Relaxed structures from a DFT study of Mg on In's site next to a vacancy of P in InP (F-43m)

They can include metastable forms, forms that only their symmetry keeps from distorting, and reference structures, such as a clean host or a free molecule. Many lattices were held, and may come from another functional. Learned potentials proposed many of the starting structures, and made any amorphous part.

A supercell with the defect (107 In, 1 Mg and 107 P atoms, charge +1, net moment 1 μB), relaxed in HSE06:
215
Lattice="0 0 17.7201 0 17.7203 0 -17.7203 0 0" pbc="T T T"
In -11.813 0 0
In -5.909 0.007 -0.001
In -2.951 2.95 0.003
In -14.761 2.953 -0.001
In -8.86 2.953 0
In -17.688 5.882 0.025
In -11.813 5.901 -0.001
In -14.742 8.828 0.025
In -11.81 11.811 0.003
In -5.946 11.811 0.002
In -8.867 14.769 -0.001
In -2.951 14.807 0.002
P -4.445 13.305 1.445
P -16.239 1.48 1.479
P -10.335 1.475 1.477
P -4.432 1.477 1.476
P -13.284 4.424 1.476
P -7.383 4.43 1.483
P -1.475 4.42 1.479
P -16.254 7.394 1.462
P -10.34 7.379 1.479
P -4.425 7.374 1.512
P -13.28 10.335 1.479
P -7.402 10.335 1.478
P -16.235 13.285 1.511
P -10.337 13.293 1.476
P -13.29 16.243 1.483
P -7.387 16.247 1.47
P -1.475 16.262 1.478
In -14.772 5.912 2.926
In -14.766 0.005 2.957
In -8.862 0.002 2.956
In -2.956 0.015 2.961
In -5.911 2.946 2.957
In -17.711 2.955 2.963
In -11.811 2.951 2.956
In -8.865 5.905 2.957
In -2.928 5.882 2.986
In -11.815 8.851 2.963
In -5.934 8.864 2.95
In -14.742 11.788 2.986
In -8.875 11.816 2.961
In -11.806 14.771 2.957
In -5.926 14.786 2.965
In -0.004 14.794 2.95
In -3.079 11.939 3.064
Mg -17.511 8.651 3.163
P -13.291 1.479 4.433
P -7.386 1.473 4.433
P -1.474 1.48 4.434
P -16.245 4.445 4.429
P -10.339 4.431 4.433
P -4.439 4.419 4.433
P -13.305 7.385 4.429
P -7.383 7.38 4.434
P -1.492 7.393 4.42
P -10.34 10.335 4.434
P -4.423 10.303 4.438
P -16.253 10.352 4.421
P -13.279 13.299 4.433
P -7.383 13.286 4.43
P -1.443 13.283 4.437
P -16.24 16.243 4.434
P -10.334 16.246 4.433
P -4.426 16.243 4.43
In -17.717 0.005 5.908
In -11.814 0.002 5.909
In -5.909 0.001 5.911
In -14.771 2.964 5.902
In -8.862 2.954 5.909
In -2.954 2.953 5.913
In -11.824 5.911 5.902
In -5.905 5.902 5.911
In -0.028 5.912 5.902
In -2.928 8.828 5.931
In -14.772 8.888 5.902
In -8.865 8.857 5.908
In -17.688 11.789 5.931
In -11.813 11.814 5.913
In -5.913 11.817 5.916
In -14.762 14.765 5.911
In -8.861 14.769 5.911
In -2.957 14.773 5.916
P -16.241 1.479 7.382
P -10.337 1.477 7.384
P -4.431 1.474 7.385
P -13.291 4.431 7.383
P -7.384 4.429 7.384
P -1.478 4.423 7.39
P -16.245 7.385 7.369
P -10.339 7.381 7.382
P -4.439 7.381 7.394
P -13.283 10.338 7.39
P -7.383 10.331 7.383
P -1.475 10.335 7.394
P -16.241 13.299 7.394
P -10.334 13.291 7.385
P -4.426 13.286 7.383
P -13.289 16.244 7.384
P -7.383 16.243 7.384
P -1.471 16.243 7.383
In -14.771 5.911 8.85
In -14.765 0.002 8.859
In -8.861 0.001 8.86
In -2.953 0 8.86
In -17.717 2.951 8.862
In -11.815 2.955 8.859
In -5.908 2.953 8.861
In -8.862 5.905 8.859
In -2.954 5.901 8.861
In -17.711 8.851 8.858
In -11.811 8.857 8.863
In -5.911 8.857 8.867
In -14.761 11.814 8.861
In -8.86 11.814 8.86
In -2.95 11.811 8.864
In -17.717 14.771 8.867
In -11.813 14.768 8.861
In -5.908 14.768 8.86
P -13.289 1.477 10.336
P -7.384 1.476 10.337
P -1.476 1.475 10.338
P -16.241 4.431 10.335
P -10.337 4.429 10.337
P -4.431 4.428 10.339
P -13.291 7.381 10.335
P -7.386 7.381 10.34
P -1.474 7.379 10.334
P -16.239 10.335 10.333
P -10.335 10.337 10.338
P -4.432 10.338 10.336
P -13.289 13.291 10.339
P -7.384 13.291 10.335
P -1.477 13.293 10.336
P -16.241 16.246 10.34
P -10.337 16.244 10.337
P -4.431 16.244 10.335
In -17.718 0.002 11.812
In -11.813 0.001 11.812
In -5.908 0.001 11.812
In -14.765 2.954 11.811
In -8.861 2.953 11.812
In -2.954 2.953 11.813
In -17.717 5.905 11.809
In -11.814 5.905 11.811
In -5.909 5.903 11.812
In -14.765 8.857 11.809
In -8.862 8.857 11.811
In -2.956 8.853 11.798
In -17.713 11.817 11.798
In -11.813 11.814 11.813
In -5.909 11.815 11.807
In -14.763 14.769 11.812
In -8.861 14.768 11.812
In -2.955 14.769 11.807
P -16.241 1.474 13.288
P -10.337 1.476 13.29
P -4.431 1.479 13.29
P -13.289 4.429 13.29
P -7.383 4.43 13.291
P -1.471 4.43 13.291
P -16.24 7.38 13.291
P -10.334 7.381 13.288
P -4.426 7.384 13.291
P -13.29 10.331 13.291
P -7.387 10.344 13.286
P -1.475 10.336 13.271
P -16.244 13.286 13.291
P -10.339 13.291 13.29
P -4.436 13.296 13.284
P -13.29 16.243 13.291
P -7.385 16.245 13.289
P -1.484 16.248 13.286
In -5.927 8.848 14.747
In -0.003 8.864 14.739
In -2.951 11.811 14.727
In -17.708 14.787 14.747
In -14.763 0.001 14.765
In -8.861 0.001 14.765
In -2.955 0.007 14.765
In -17.717 2.946 14.763
In -11.813 2.953 14.765
In -5.908 2.954 14.766
In -14.762 5.902 14.769
In -8.862 5.903 14.765
In -2.957 5.896 14.76
In -11.807 8.857 14.763
In -14.756 11.818 14.76
In -8.867 11.815 14.764
In -11.814 14.768 14.766
In -5.911 14.771 14.763
P -13.288 1.475 16.243
P -7.384 1.479 16.242
P -1.478 1.477 16.241
P -16.241 4.419 16.235
P -10.335 4.428 16.243
P -4.426 4.43 16.247
P -13.28 7.381 16.235
P -7.383 7.384 16.247
P -1.442 7.375 16.249
P -16.235 10.303 16.249
P -10.338 10.338 16.241
P -4.446 10.368 16.228
P -13.29 13.286 16.248
P -7.389 13.296 16.238
P -1.508 13.306 16.228
P -16.244 16.243 16.248
P -10.339 16.244 16.242
P -4.436 16.25 16.238
In -3.084 8.743 17.591
In -17.604 11.944 17.59
In -17.713 0.015 17.717
In -5.914 5.896 17.716
In -8.875 8.853 17.717
In -14.756 14.774 17.716
